DFT results

We ran hybrid DFT (HSE06) on interstitial H near the a-HfO2/a-SiO2 interface (distance to interface 2 = 5.5 Å, in a-HfO2, CN(O) = 1 at q = +2, CN(Hf) = 3 at q = -1, E_F - E_VBM(a-HfO2) = 0, μ referenced to H2 molecules) (remark: one site in one model; its depth differs with its charge; not checked against measurements) and found that its formation energy, charge state -1 is 4.39 eV.
We ran r²SCAN+rVV10 on Sr-doped antipolar orthorhombic Pbca Hf0.5Zr0.5O2 with 3.12% Sr on the cation sites and 1.56% charge-compensating O vacancies on the O sites (epitaxially strained to the (111) plane of the polar phase at +2% biaxial strain, in its own lowest-energy orientation, single Zr16Hf15SrO63 SQS) (remark: not checked against measurements) and found that its shortest axis of the pseudocubic unit cell is 5.082 Å, its intermediate axis length of the pseudocubic unit cell is 5.129 Å and its longest pseudocubic lattice parameter is 5.300 Å.
When reacted XeF2 (split into Xe (with no bond to the surface) and 2 × F (on Si)) on Si(111), with one Cl on each top Si atom (coverage 0.87 per nm²) is calculated with r²SCAN on r²SCAN+rVV10 geometries (remark: other products may be lower), the ΔE_vac relative to the adsorbate-free surface is 0.29 eV.
We ran HSE06 ΔSCF on r²SCAN geometries on V_Zn–V_Zn in zinc-blende ZnS (space group F-43m, #216) (charge -2, atom: S with 3 Zn at 2.25 to 2.28 Å, 2.2 Å from the defect) (remark: such values missed their lab check, which had only other elements) and found that its S 2p BE shift vs. pristine crystal is -1.72 eV.